Calculated properties

At the DFT (r2SCAN) level, a (10-10)-oriented surface of ZrHf2C3 in P-3m1, no. 164 (outermost layer C (out of HfC), subsurface Hf (out of HfC) and ZrC) shows a work function φ of 4.96 eV.

According to DFT (r2SCAN), a (001)-oriented surface of UGd2S5 in Pnma, no. 62 (outermost layer S, subsurface S and 2 S, from the bulk band edges) has an IP of 5.15 eV.

According to hybrid DFT (HSE06), interstitial As in zircon-type YAsO4 in I41/amd has a (0/-) charge transition level above the VBM of 4.81 eV, a (0/-) charge transition level below the CBM of 1.30 eV, a (-/3-) charge transition level above the VBM of 5.24 eV and a (-/3-) charge transition level below the CBM of 0.87 eV.

At the DFT (r2SCAN) level, vacancy-mediated Ga diffusion on the Ti sublattice in TiN (remark: The lowest form has the vacancy as far from the guest as the definition allows, so they may repel, and be kept together only by the definition) shows a three-dimensional migration energy of 3.76 eV and an energy of the highest-lying transition state in which the impurity atom moves of 1.50 eV.

According to DFT (r2SCAN), a dilute Ba solute in hexagonal Mn3Ge (remark: it replaces Mn; with a chemical potential of -0.05 eV for the replaced atom) has an enthalpy of dissolution of the solute from its elemental form of 4.34 eV.

At the r2SCAN with HSE06 band edges level, the point defect Li_Hg in Hg2CuBS4 in I-4, no. 82 (2c position, (x, y, z) = (0, 0.5, 0.25)) shows a (0/-) charge transition level above the VBM of 0.03 eV and a (0/-) charge transition level below the CBM of 1.23 eV.

According to DFT (r2SCAN), a (103)-oriented surface of RhRuBaGe2 in I-4m2, no. 119 (outermost layer Ru, subsurface Ge and, on the other side, outermost layer Rh, subsurface Ge) has an average surface formation energy of 1.14 J/m^2 and an average isotropic surface stress (positive = tensile) of 0.5 N/m.

At the DD-RSH-CAM level, interstitial Zr in HfZr3O8 in P1 (remark: further charges may be stable) shows a (4+/2+) charge transition level above the VBM of 4.27 eV, a (4+/2+) charge transition level below the CBM of 2.28 eV, a (2+/+) charge transition level above the VBM of 4.53 eV, a (2+/+) charge transition level below the CBM of 2.02 eV, a (+/0) charge transition level above the VBM of 4.80 eV and a (+/0) charge transition level below the CBM of 1.74 eV.

At the hybrid DFT (HSE06) level, the Be_Ga–Li_Ga center in β-Ga2O3 in C2/m, no. 12 (remark: the host may rearrange around Be_Ga–Li_Ga(+2)) shows a binding energy of the complex (energy cost of separating the pair) for Fermi level at the host's own trapped hole's level of 0.58 eV.

At the r2SCAN+rVV10 level, a (001)-oriented surface of HgC4N3H5Cl2 in P21/m, no. 11 (outermost layer H, subsurface C and 2 H) shows a calculated electronic band gap of the surface of 2.86 eV.

At the RPA+ on HSE06's orbitals level, Zn diffusing interstitially in monoclinic ZrO2 (+2 charge state) (remark: this method missed its lab check) shows a migration energy barrier Em within the (1 0 0) plane of 2.30 eV.

According to DFT (r2SCAN), the (100) surface of Y2C3 in I-43d (ending in 4 C over Y2C and, on the other side, ending in Y2C over Y2C) has an average surface formation energy of 1.34 J/m^2 and an average isotropic surface stress (positive = tensile) of 0.7 N/m.

According to r2SCAN+rVV10, a (110)-oriented surface of AlGaSrTe4 in P4/nbm, no. 125 (outermost layer half a layer of Sr, subsurface Te) has a surface energy σ of 0.45 J/m^2.

At the hybrid DFT (HSE06) level, a (110)-oriented surface of AlGaCu2S4 in I-4, no. 82 (outermost layer CuGaS2, subsurface CuAlS2, from the bulk band edges) shows an IP of 6.15 eV.

According to DD-RSH-CAM, the point defect Vac_O in ZrPO4F in C2/c, no. 15 (8f site, fractional coordinates 0.16, 0.01, 0.41) has a (2+/0) charge transition level above the VBM of 5.05 eV, a (2+/0) charge transition level below the CBM of 3.62 eV, a (0/-) charge transition level above the VBM of 6.94 eV and a (0/-) charge transition level below the CBM of 1.74 eV.

According to DFT (r2SCAN), a random alloy of MnAlxMg1−xGe (x = 0.75) in P4/nmm, no. 129 has a mean atomic volume of 15.1 A^3/atom.

At the r2SCAN with HSE06 band edges level, the point defect Br_i in Pb2BO3Br in P321, no. 150 shows a zero-phonon line (ZPL) for electron capture at q = 0 of 3.20 eV, a reorganisation energy λ for electron capture by a centre of charge 0 of 1.61 eV, an emission maximum assuming radiative electron capture by a center of charge 0 of 1.60 eV and an emission FWHM at 300 K for electron capture in charge state 0 of 0.70 eV.

According to r2SCAN+rVV10, a (001)-oriented surface of ordered MgTe0.5Se0.5 in I-42d, no. 122 (outermost layer half a layer of Mg, subsurface TeSe) has a surface energy σ of 0.74 J/m^2.

At the DFT (r2SCAN) level, a (01-11)-oriented surface of GaSrGeH in P3m1, no. 156 (outermost layer H, subsurface Ge) shows a work function φ of 3.87 eV.

According to hybrid DFT (HSE06), vacancy-mediated Al diffusion on the Si sublattice in 4H-SiC in P63mc, no. 186 (-1 charge state, unpaired electrons: 2) has a 2D migration barrier in the (0 0 1) plane of 5.40 eV and an energy of the highest-lying transition state in which the impurity atom moves of 4.36 eV.

At the r2SCAN with HSE06 band edges level, the point defect Cl_O in high-BaSi2O5 (8f site, fractional coordinates 0.23, 0.01, 0.91) shows a zero-phonon line for hole capture in charge state -1 of 4.45 eV, a Franck-Condon shift dFC for capture of a hole by a center of charge -1 of 2.08 eV, a mean phonon energy of the q → q + 1 hole-capture transition with q = -1 of 60 meV, a classical activation barrier to radiationless hole capture at a centre of charge -1 of 0.67 eV, a luminescence band maximum for radiative capture of a hole by the defect with charge -1 of 2.37 eV and an emission FWHM at 300 K for hole capture in charge state -1 of 0.92 eV.

According to r2SCAN+rVV10 with HSE06 band edges, the point defect Te_i in chalcopyrite AlCuTe2 (in the growth environment that most promotes this defect) has a defect formation energy ΔHD,q (q = +2, EF = EV) of 2.68 eV, a defect formation energy ΔHD,q (q = +1, EF = EV) of 2.61 eV, a defect formation energy ΔHD,q (q = 0, EF = EV) of 2.69 eV, a defect formation energy ΔHD,q (q = -1, EF = EV) of 4.18 eV and a defect formation energy ΔHD,q (q = -2, EF = EV) of 6.04 eV.

According to DFT (r2SCAN), the (031) surface of TlF3 in Pnma (ending in Tl over 2 F) has a surface energy σ of 0.54 J/m^2.

At the hybrid DFT (HSE06) level, K migration by the vacancy mechanism in KBr (rock-salt, charge -1) shows a barrier height for a single migration step of 4.67 Å (shortest jump length) of 0.62 eV.